Cl2 Cs2 I4 Ti1 (space group I4/mmm) was studied in DFT-r2SCAN, where its electronic dielectric permittivity εel (r2SCAN meta-GGA) equals 4.38.